Calculated properties

With rev-vdW-DF2, we obtain for O1 Pt1 Te1 (#156) (remark: without LO-TO splitting) a highest Γ-point phonon frequency of 293 cm⁻¹.

With PET-OMat-S (machine-learned potential), we obtain for a sheet of Hf1 Se4 Ta1 (biaxial in-plane strain ε = +1.5%) (remark: without LO-TO splitting) a highest Γ-point phonon frequency of 231 cm⁻¹.